First-principles data

[PBEsol + Landauer transport] Si at the Σ11 (113)[1-10] symmetric tilt grain boundary in fcc Ir, substituting for Ir, 1.17 solute atoms per nm² (remark: the same calculation in r2SCAN missed its lab check on pure metals' clean boundaries; may not be converged): specific resistance added to the clean boundary's = 0.074 fΩ m², specific resistance = 0.352 fΩ m², mean electron reflection probability = 41.9 %, Landauer conductance per area = 1.191 ×10¹⁵ S/m²
[harmonic transition-state theory on RPBE//rev-vdW-DF2] decomposition of the PH adsorbate to H and P adatoms on mixed Ni/Si-terminated NiSi(111): log10 of the forward rate constant in s⁻¹ (200 °C) = 11.4, log10 of the forward rate constant in s⁻¹ (300 °C) = 11.7, log10 of the forward rate constant in s⁻¹ (400 °C) = 12.0, log10 of the backward rate constant in s⁻¹ (300 °C, per site at unit coverages) = 4.3
[transition-state theory on optB88-vdW//r2SCAN+rVV10] wurtzite CoO(0001) with 5.7 bridging OH per nm² (a model of cobalt's native oxide), reaction MoOF4 → MoOF3* + F*, 1.40 nm² cell, gas at 10 Pa (remark: r2SCAN+rVV10 missed its lab check on sticking probabilities; a higher saddle may lie on the way; includes a rearrangement of the surface; other bonds change too; this method nearly closes the oxide's gap): Arrhenius activation energy of the reaction from the adsorbed state (250 °C) = 0.66 eV, log10 of the rate constant of the reaction from the adsorbed state in s⁻¹ (250 °C) = 6.6, log10 of the forward rate per site in s⁻¹, ignoring the reverse reaction (250 °C) = 4.2
[HSE06-D3(BJ) on r2SCAN+rVV10 geometries] 4 ML MoS2 film with layer sequence (AbA)(CaC)(BcB)(CbC), stacking sequence read from the bottom up, capital letters denote anions (remark: not checked against measurements): electrostatic potential step (vacuum above minus below) = 102.4 mV, out-of-plane 2D polarization (positive upward) = 0.907 pC/m
[harmonic transition-state theory on optB88-vdW//rev-vdW-DF2] AlHF_ads → AlH_ads + F_ads on aluminum-terminated Al3Ti(110) (remark: the same calculation in rev-vdW-DF2 missed its lab check on barriers): log10 of the forward rate constant in s⁻¹ (200 °C) = 7.5, log10 of the forward rate constant in s⁻¹ (300 °C) = 8.5, log10 of the forward rate constant in s⁻¹ (400 °C) = 9.2, log10 of the backward rate constant in s⁻¹ (300 °C, per site at unit coverages) = 11.8
[r2SCAN meta-GGA] non-crystalline InGaZnO4 formed by cooling at 3 kelvin per picosecond, O atom (bonded to 2 In, 1 Ga and 1 Zn; 2.81 Å from the defect) at interstitial H (charge -1; as H on metal; nearest metals Zn at 1.6 Å, Zn at 1.9 Å, In at 2.5 Å, Zn at 2.7 Å and In at 2.8 Å) (remark: not checked against measurements; a learned potential made the glass; usually not the lowest form at this charge; includes a lasting rearrangement of the glass; without the cell's charged background, about 0.2 eV higher per unit of positive charge; with the core hole its sign may differ): initial-state O 1s binding-energy shift (relative to its element's mean in the defect-free film) = -0.21 eV, initial-state O 1s binding-energy shift (relative to the same atom without the defect) = 0.03 eV
[r2SCAN meta-GGA] amorphous InGaZnO_x (In/Ga/Zn molar ratio 3/1/1), O atom (bonded to 2 In and 1 Ga; 3.51 Å from the defect) at interstitial H (charge +1; as a hydroxyl; nearest metals Zn at 2.5 Å, In at 2.7 Å, Zn at 2.7 Å, In at 2.8 Å and Zn at 2.8 Å) (remark: such values missed their lab check; a learned potential made the glass): quadrupole coupling C_Q of ¹⁷O = 3.78 MHz, field-gradient asymmetry η = 0.55
[r2SCAN meta-GGA] amorphous InGaZnO_x (In/Ga/Zn molar ratio 1/1/2), O atom (neighbours Ga at 1.86 Å (which has 4 O), Zn at 1.96 Å (4 O), In at 2.15 Å (3 O); 4.35 Å from the defect) at an O vacancy holding one H (charge 0; as H on metal; the missing O was bonded to 1 In, 1 Ga and 2 Zn; nearest metals Ga at 1.8 Å, Zn at 2.3 Å, In at 2.5 Å, Zn at 2.5 Å and Ga at 3.4 Å) (remark: a learned potential made the glass; this form is never the stable one in HSE06): net s spin on the atom (in its PAW sphere) = 0.005 electrons, net p spin on the atom (in its PAW sphere) = 0.060 electrons
[r2SCAN meta-GGA] amorphous In-Ga-Zn oxide (In:Ga:Zn = 2:1:1), interstitial H (charge 0; with a neutral H atom or a hole on O) (remark: not checked against measurements; a learned potential made the glass; such forms are almost never the stable ones; some sites ionize in HSE06): standard deviation of the whole ESR pattern from In, Ga and H hyperfine splittings (mean over 5 sites) = 28.3 mT, standard deviation of the whole ESR pattern from In, Ga and H hyperfine splittings (lowest of 5 sites) = 18.5 mT, standard deviation of the whole ESR pattern from In, Ga and H hyperfine splittings (highest of 5 sites) = 59.6 mT, scatter (1σ) of the standard deviation of the whole ESR pattern from In, Ga and H hyperfine splittings (over 5 sites) = 17.6 mT
[ωB97X-D3(BJ)] gaseous BH2(OiPr)⁺, doublet, cation of: isopropoxyborane: zero-point energy = 3.120 eV
[r2SCAN meta-GGA] a-InGaO (In:Ga = 2:1), O atom (bonded to 1 In and 2 Ga; 3.05 Å from the defect) at an O vacancy (charge +2; the missing O was bonded to 3 In and 1 Ga; nearest metals In at 2.1 Å, Ga at 2.1 Å, In at 2.4 Å, In at 2.7 Å and Ga at 3.1 Å) (remark: not checked against measurements; a learned potential made the glass; without the cell's charged background, about 0.2 eV higher per unit of positive charge; with the core hole its sign may differ): initial-state O 1s binding-energy shift (relative to its element's mean in the defect-free film) = 0.67 eV, initial-state O 1s binding-energy shift (relative to the same atom without the defect) = 0.46 eV
[RPBE on r2SCAN geometries] molybdenum mononitride (Pnma), silicon impurity atoms dissolved, chemical-potential range limited by precipitation of the pure elements or by vacancies forming spontaneously, without other compounds as competing phases (remark: not checked against measurements; the perfect host can distort, which makes this less sure; this route is in doubt): equilibrium activation energy of diffusion as an interstitial, from its most stable site (Mo-rich) = 5.82 eV, equilibrium activation energy of diffusion as an interstitial, from its most stable site (N-rich) = 6.26 eV
[LAK on r2SCAN geometries] a-GaZnO (Ga:Zn = 1:1), Zn atom (bonded to 4 O; 3.76 Å from the defect) at interstitial H (charge +1; as a hydroxyl; nearest metals Zn at 2.3 Å, Zn at 2.4 Å, Zn at 2.5 Å, Zn at 2.8 Å and Zn at 3.2 Å) (remark: such values missed their lab check; a learned potential made the glass; the sign means little, as η is near 1): quadrupole coupling C_Q of ⁶⁷Zn = -13.0 MHz
[r2SCAN-D4//ωB97X-D3(BJ)] the gas-phase dissociative electron attachment e⁻ + MoCpCl(CO)2 → MoCl(CO)2⁻ + Cp (remark: not checked against measurements; a ground state's spin is unsure): thermochemical threshold energy at 0 K = 1.34 eV
[r2SCAN+rVV10] EtOH adsorbed on amorphous Si3N4 with 4.3 NH2 and 4.3 NH per nm², intact molecule, surface coverage 0.86 nm^-2 (remark: not checked against measurements; one small patch, and a learned potential made the glass; the surface is metastable, as it has a lower form): adsorption energy (negative if bound) = -0.84 eV
[PBEsol ΔSCF on r2SCAN+rVV10 geometries] α-cristobalite SiO2(101) with 4.9 single silanols per nm², C atom (in C3H10NOSi; bonded to 3 H and Si) of the adsorbed product of the step O-SiMe2(NMe2)* + H2O → O-SiMe(NMe2)(OH)* + CH4 (earlier: SiMe2(NMe2)2 binds at O-H and loses NMe2 as HNMe2), coverage 0.61 per nm² (remark: not checked against measurements; the product may have lower forms): core-level C 1s binding-energy shift (relative to C bonded to 3 H and Si in gaseous SiMe2(NMe2)2) = 0.53 eV